Calculated properties

The reaction [C8H17O3P]H* + HfCp(NMe2)3 → [C8H17O3P]Hf(C5H5)(NMe2)2* + HNMe2 (HfCp(NMe2)3 = (cyclopentadienyl)tris(dimethylamido)hafnium) at a full inhibitor layer of octylphosphonic acid (bound by OctPO3H2 + OH* → PC8H18O3* + H2O; 4.1 per nm²) on amorphous SiO2 with 4.1 OH per nm² (1.45 nm² cell, gas at 10 Pa) was studied in transition-state theory on r2SCAN+rVV10 (remark: not checked against measurements; from a constrained structure, not a true saddle; one patch of a glass that a learned potential made; the final products' energy is unknown; the slab has a lower form; with estimated vibrations), where its log10 of the net rate per site in s⁻¹ at 150 °C, ignoring competing reactions equals -52.2, its log10 of the net rate per site in s⁻¹ at 250 °C, ignoring competing reactions equals -43.2 and its log10 of the net rate per site in s⁻¹ at 350 °C, ignoring competing reactions equals -37.1.

The reaction WF5* + H2 → WHF4* + HF on amorphous HfO2 with 6.7 OH per nm², carrying the product of O-H* + WF6 → O-WF5* + HF (1.19 nm² cell, gas at 10 Pa) was studied in transition-state theory on optB88-vdW//r2SCAN+rVV10 (remark: not checked against measurements; one patch of a glass that a learned potential made; the precursor's own reaction is doubtful), where its Arrhenius activation energy of the surface reaction starting from the adsorbed state at 250 °C equals 1.71 eV, its log10[k(250 °C)/s⁻¹] for the adsorbed precursor state reacting equals -5.9, its base-10 logarithm of the reverse rate coefficient in s⁻¹ at 250 °C equals 3.1, its activation energy from the local Arrhenius slope for gaseous product desorption at 250 °C equals 0.33 eV, its log10(k_des/s⁻¹) of the gaseous product at 250 °C equals 12.3 and its log10 of the probability of reaction per gas-surface collision at 250 °C equals -19.0.

Within transition-state theory on optB88-vdW//r2SCAN+rVV10, trimethylgallium adsorbed on a full inhibitor layer of aniline (bound by aniline → C6H6N* + ½ H2; 4.5 per nm²), less one molecule per cell, on clean (100)-oriented TiN surface (cell footprint 1.78 nm²) (remark: not checked against measurements; with estimated vibrations) is found to have a molecular desorption activation energy from the local Arrhenius slope at 250 °C of 0.79 eV, a base-10 logarithm of the rate constant for desorption of the intact molecule in s⁻¹ at 150 °C of 6.6, a base-10 logarithm of the rate constant for desorption of the intact molecule in s⁻¹ at 250 °C of 8.4 and a base-10 logarithm of the rate constant for desorption of the intact molecule in s⁻¹ at 350 °C of 9.6.

Within transition-state theory on r2SCAN+rVV10, the reaction Hf(OiPr)4 → Hf(OiPr)3* + OiPr* (Hf(OiPr)4 = tetraisopropoxohafnium) at a full inhibitor layer of aniline (bound by aniline → C6H6N* + ½ H2; 2.7 per nm²) on clean W(110) (1.48 nm² surface unit cell, gas-phase pressure of 10 Pa) (remark: not checked against measurements; the product can fall back, so it assumes a further step that takes 1 s; with estimated vibrations) is found to have a log10 of the net rate per site in s⁻¹ at 150 °C, ignoring competing reactions of -9.4, a log10 of the net rate per site in s⁻¹ at 250 °C, ignoring competing reactions of -11.1 and a log10 of the net rate per site in s⁻¹ at 350 °C, ignoring competing reactions of -12.3.